Calculated properties

In3Al3SiS8 (P222) by DFT (PBEsol) => net magnetic moment 0.00 μB/atom
Y5Bi2Te4 (R-3m) by r2SCAN+rVV10 => bulk modulus 37 GPa
Mo6Co5Si2 (C2/m, #12) by DFT (PBEsol) => density 9.52 g/cm³, energy above competing phases -27 meV/atom, states at Fermi level 0.81 per eV per atom
Mg4V4SiP15O48 (P1, #1) by r2SCAN+U => bulk modulus 69 GPa
AgTaW3S8 (P63/mmc), (0001) surface by r2SCAN meta-GGA => surface energy 0.24 J/m2
Ag3TaF8 (C2/c, #15) by r2SCAN+rVV10 => net magnetic moment 0.00 μB/atom
NiPt7(331) surface (Fm-3m, #225) by r2SCAN meta-GGA => surface energy 1.97 J/m2
CsCl-type LiPd (Pm-3m, #221) by r2SCAN meta-GGA => shear modulus 32.2 GPa, Young's modulus 85.4 GPa
Zr5Sb3N(10-10) surface (P63/mcm, #193), slab: large by RPBE => adsorption energy of H by RPBE -0.73 eV
Gd2MgHfO6 (P21/c, #14) by HSE06 hybrid DFT => calculated least direct gap 6.51 eV
ordered Hf0.75Zr0.25C (Pm-3m, #221) by r2SCAN meta-GGA => density 11.08 g/cm³, cohesive energy 7.97 eV/atom, states at Fermi level 0.117 per eV per atom
Ni4Ga3Ge4 (R-3m, #166) by DFT-LDA => shear modulus 55 GPa, Young's modulus 147 GPa